Calculated properties

Cl_Se (site 1 of 3) in nevskite (bismuth monoselenide) [P-3m1, No. 164] (substitution level 1/18) was studied in PET-OMat-S+D3(BJ) (machine-learned potential), where its substitutional energy equals -0.42 eV.
Nb substituting for Ti (site 1 of 3) in TaTi3Si4 [Pmmm] (1 in 12) was studied in PET-OMat-S (machine-learned potential), where its substitutional energy equals 0.55 eV.
C_S (4-fold site) in tetragonal potassium copper sulfide KCu4S3 [P4/mmm, No. 123] (substitution level 1/12) was studied in DFT (PBEsol), where its substitutional energy equals 4.15 eV.
P_As (next to 6 Zr) in hexagonal ordered Zr0.5Ti0.5As [P-6m2, No. 187] (substitution level 1/16) was studied in DFT (PBEsol), where its substitutional energy equals -0.34 eV.
Within DFT (PBE), Si substituting for C in C [Fd-3m] (1 in 54) is found to have a substitutional energy of 4.26 eV.
Sn_Ru in rhombohedral lanthanum scandium ruthenium oxide LaSc2RuO6 [R3, No. 146] (substitution level 1/4) was studied in DFT (r2SCAN) (remark: doubtful: it includes the strain energy of another functional's geometry), where its substitutional energy equals -2.78 eV.
Within MACE-MPA-0 (machine-learned potential), Re substituting for Fe in bcc Fe [Im-3m] (1 in 32) is found to have a substitutional energy of 0.13 eV.
Within PET-MAD-S 1.6 (machine-learned potential), Cd_Ga in rhombohedral InGaAsSb [R3m, No. 160] (substitution level 1/7) is found to have a substitutional energy of 0.07 eV.
Within r2SCAN+rVV10, Cl substituting for S in 1T-HfS2 [P-3m1] (1 in 18) is found to have a substitutional energy of -0.04 eV.
Within DFT (PBEsol), Mo_Ta in tetragonal vanadium tantalum carbide VTaC2 [I41/amd, No. 141] (substitution level 1/8) is found to have a substitutional energy of 1.24 eV.
Within DFT (r2SCAN), O substituting for P in WP [P-6m2] (1 in 18) (remark: doubtful: it includes the strain energy of another functional's geometry) is found to have a substitutional energy of 0.41 eV.
N_C (site 1 of 2) in tetragonal Si4C3Ge [I-42m, No. 121] (substitution level 1/12) was studied in PET-OMat-S (machine-learned potential), where its substitutional energy equals -0.44 eV.